DFT results

compound  symmetry  case  method  remark  result
Zr2Si  I4/mcm  interstitial N next to a vacancy of Zr  LAK + defect scattering theory  not checked against measurements  isotropic average of the dilute-limit defect resistivity per at.% 75.3 μΩ cm per at.%
orthorhombic Ru2Si  #62  (N(i)–V(Ru)) defect complex, vacancy on the 4c Ru site whose nearest neighbor is Si at 2.44 Å, in a hole beside the vacant site  PBEsol + defect scattering theory  not checked against measurements  isotropic average of the dilute-limit defect resistivity per at.% 66.5 μΩ cm per at.%
orthorhombic Al6Re  #63  (O(i)–V(Al)) defect complex, vacancy on the 8g Al site, in a hole beside the vacant site  PBEsol + defect scattering theory  not checked against measurements; only the initial slope, as a whole at.% may add far less  isotropic average of the dilute-limit defect resistivity per at.% 65.9 μΩ cm per at.%
orthorhombic TiSi2 (titanium disilicide)  #70  S on Si's site near Si on Ti's site, a < b < c axis setting  LAK + defect scattering theory  not checked against measurements  isotropic average of the dilute-limit defect resistivity per at.% 30.3 μΩ cm per at.%
NbSi2  P6222  off-center N on Si's site  RPBE + defect scattering theory  not checked against measurements  isotropic average of the dilute-limit defect resistivity per at.% 70.7 μΩ cm per at.%
tetragonal Al3Zr (zirconium trialuminide)  #139  (C(i)–V(Al)) defect complex, vacancy on the 4d Al site, in a hole beside the vacant site, D023 structure  RPBE + defect scattering theory  not checked against measurements  isotropic average of the dilute-limit defect resistivity per at.% 26.5 μΩ cm per at.%
cubic Al3Sc (scandium trialuminide)  #221  (N(i)–V(Sc)) defect complex  PBEsol + defect scattering theory  not checked against measurements  residual resistivity per atomic percent in the dilute limit 24.0 μΩ cm per at.%
Cu3Al  Pmmn  C at a vacancy of Cu near Cu on Al's site, with the a axis shorter than b  RPBE + defect scattering theory  not checked against measurements; another form has nearly the same energy  isotropic average of the dilute-limit defect resistivity per at.% 12.3 μΩ cm per at.%
cubic Cu (copper)  #225  (H(i)–V(Cu)) defect complex  PBEsol + defect scattering theory  -  residual resistivity per atomic percent in the dilute limit 2.74 μΩ cm per at.%
tetragonal Os2Al3  #139  (O(i)–V(Al)) defect complex, vacant Al 2a site  LAK + defect scattering theory  not checked against measurements; only metastable, as the same atoms are lower as a pair  isotropic average of the dilute-limit defect resistivity per at.% 66.3 μΩ cm per at.%
hexagonal Ti5Si3 (pentatitanium trisilicide)  #193  O at a vacancy of Si near Si on Ti's site, substituting one 4d Ti atom  r2SCAN + defect scattering theory  not checked against measurements; only the initial slope, as a whole at.% may add far less; probably only metastable against splitting into two defects  isotropic average of the dilute-limit defect resistivity per at.% 121 μΩ cm per at.%; a-axis residual resistivity per atomic percent in the dilute limit 143 μΩ cm per at.%; c-axis residual resistivity per atomic percent in the dilute limit 78.0 μΩ cm per at.%
tetragonal Al3Ta (tantalum trialuminide)  #139  (O(i)–V(Al)) defect complex, vacancy on the 4d Al site of the D0₂₂ structure  PBEsol + defect scattering theory  not checked against measurements; only the initial slope, as a whole at.% may add far less; spin-orbit coupling would change it  isotropic average of the dilute-limit defect resistivity per at.% 77.4 μΩ cm per at.%
tetragonal CuAl2 (copper dialuminide)  #140  (H(i)–V(Al)) defect complex  LAK + defect scattering theory  not checked against measurements  isotropic average of the dilute-limit defect resistivity per at.% 8.59 μΩ cm per at.%
orthorhombic Al2Ti  #65  (O(i)–V(Ti)) defect complex, axes labelled so that a is shorter than b  PBEsol + defect scattering theory  not checked against measurements  isotropic average of the dilute-limit defect resistivity per at.% 57.6 μΩ cm per at.%
trigonal Ni2Al3  #164  C at a vacancy of Ni near Ni on Al's site, substituting one 2d Al atom  PBEsol + defect scattering theory  not checked against measurements; another form has nearly the same energy  isotropic average of the dilute-limit defect resistivity per at.% 27.1 μΩ cm per at.%
Al3Ni  Pnma  rearranged defect that replaces one Al with O  PBEsol + defect scattering theory  not checked against measurements  isotropic average of the dilute-limit defect resistivity per at.% 47.5 μΩ cm per at.%
trigonal Cu2Al3  #164  O(i), after kicking one copper atom out of its site  LAK + defect scattering theory  not checked against measurements; less reliable, as a host atom has left its site; another form has nearly the same energy  isotropic average of the dilute-limit defect resistivity per at.% 27.1 μΩ cm per at.%
cubic OsAl  #221  (N(i)–V(Os)) defect complex  PBEsol + defect scattering theory  not checked against measurements; spin-orbit coupling would change it  residual resistivity per atomic percent in the dilute limit 10.6 μΩ cm per at.%
orthorhombic Ni2Si (dinickel silicide)  #62  (O(i)–V(Si)) defect complex  RPBE + defect scattering theory  not checked against measurements  isotropic average of the dilute-limit defect resistivity per at.% 35.5 μΩ cm per at.%
cubic Zr3Al  #221  (O(i)–V(Al)) defect complex  r2SCAN + defect scattering theory  not checked against measurements  residual resistivity per atomic percent in the dilute limit 14.4 μΩ cm per at.%
cubic Al2Sc  #227  (O(i)–V(Al)) defect complex  LAK + defect scattering theory  not checked against measurements  residual resistivity per atomic percent in the dilute limit 35.2 μΩ cm per at.%
PdSi  Pnma  Cl at a vacancy of Si near Si on Pd's site  PBEsol + defect scattering theory  not checked against measurements; less reliable, as a host atom has left its site  isotropic average of the dilute-limit defect resistivity per at.% 47.1 μΩ cm per at.%